Formula & Functional & Remark & n-type Schottky barrier height [eV] & p-type Schottky barrier height [eV] \\
\hline
Fm-3m Pt(111) on R-3m B6O(0001) & r²SCAN+rVV10 with HSE06 band edges & this method failed a lab check: a barrier's change between two metals on one substrate & 0.814 & 1.99 \\
P63/mmc Ti2AlN(0001) on R-3m GaGeTe(0001) & r²SCAN+rVV10 with HSE06 band edges & this method failed a lab check: a barrier's change between two metals on one substrate & 0.439 & 0.365 \\